Calculated properties

InAl2PAs2 in P3m1 / hybrid DFT (HSE06) / computed electronic band gap 1.62 eV